First-principles data

[DFT (PBEsol)] rutile FeF₂ in P4₂/mnm, +3.38% shear, axes [110] and [001]: net magnetic moment μ = 0.00 μB/atom; vs experiment: FeF2 (amorphous): saturation moment per atom = 1.3 μB (film, approximate; saturated at high field, below 21 K, magnetization)
[SevenNet-0+D3(BJ) (machine-learned potential)] BiIn2SbTe6 in R3m, +1% biaxial strain in the (001) plane: strain-induced change in total energy = 0.991 meV atom⁻¹, average in-plane stress (σ_xx + σ_yy)/2 (tensile > 0) = 0.498 GPa